- cubic MnSe(100) on a tetragonal Ca2ZnN2(001) substrate: r2SCAN+rVV10 work of interfacial separation 0.972 J m⁻², shortest interatomic distance across the interface 1.93 Å, interface dipole barrier 1.55 eV
- rhombohedral Ti5Al2C3(0001) on a hexagonal Zr5Al3C(0001) substrate: r2SCAN+rVV10 work of interfacial separation 3.69 J m⁻², shortest interatomic distance across the interface 2.77 Å, work function difference (film minus the substrate) 0.466 eV
- Tl(0001) on TiO2(110) (brookite structure): r2SCAN+rVV10 (remark: this method failed a lab check: a work of adhesion's change between two substrates) work of separation (WoS) 0.610 J m⁻², interfacial work of adhesion (bounded above by 2γ of the metal) 0.612 J m⁻², wetting angle 72.2 degrees
- Ag(111)/N-terminated ε-Fe2N-type Ta2N(11−21) interface: r2SCAN+rVV10 work of separation (WoS) 1.41 J m⁻², interfacial work of adhesion (bounded above by 2γ of the metal) 1.41 J m⁻², wetting angle 82.1 degrees, interface spacing 1.93 Å
- face-centered cubic Pt(111) on a Cu3Au-type HfIr3(111) substrate: r2SCAN+rVV10 work of interfacial separation 5.24 J m⁻², shortest interatomic distance across the interface 2.72 Å, work function difference (film minus the substrate) 0.942 eV
- layered perovskite Ca3Ti2O7(100) on a hexagonal GaN(11-20) substrate: r2SCAN+rVV10 work of interfacial separation 2.39 J m⁻², shortest interatomic distance across the interface 2.02 Å, interface dipole barrier -3.60 eV
- orthorhombic Si2CN4(100) on a cubic SrSe(100) substrate: r2SCAN+rVV10 work of interfacial separation 0.964 J m⁻², shortest interatomic distance across the interface 2.37 Å, interface dipole barrier 1.87 eV
- α-Ti3SiC2(0001) on a tetragonal TiSb2(112) substrate, fit 2: r2SCAN+rVV10 work of interfacial separation 3.16 J m⁻², shortest interatomic distance across the interface 2.70 Å, work function difference (film minus the substrate) 0.302 eV